Simulation summary

r2SCAN+rVV10 predicts that AsH₃ at the mono-Cl-terminated Si(111) surface, one Cl per topmost Si (associative (non-dissociative) adsorption at 0.87 nm⁻²) has a minimum non-bonding separation of adsorbate As from surface Cl of 3.81 Å and a largest Δd(As-H) on adsorption of 0.002 Å.